crystal	space group	system	functional	result
Ba2SrCl6(110)	Immm, No. 71	8.2 Å thick film	HISS	ionisation energy 8.56 eV
TlMnSbI6	P312	(11-20) surface, 3.8 Å film	DFT-HSE06	average nearest-neighbor distance 2.802 angstrom; vertical distance between the film's topmost and bottommost nuclei 3.550 angstrom; minimum nearest-neighbour distance 2.692 angstrom
NbPtGe(11-20)	P-6m2, No. 187	6.5 Å thick film	DFT-r2SCAN	average nearest-neighbor distance 2.586 angstrom; vertical distance between the film's topmost and bottommost nuclei 4.707 angstrom; minimum nearest-neighbour distance 2.473 angstrom
ordered Ga0.6Al0.4P(100)	C2, No. 5	17.2 Å thick film	HLE16	calculated energy band gap 2.07 eV